DyNiIn2 (Cmcm) | DFT-HSE06 | calculated E_gap 0.00 eV
(11-20) Ge4S2SeTe surface (R3m), 3.9 Å thin film | HSEsol | calculated E_gap 1.59 eV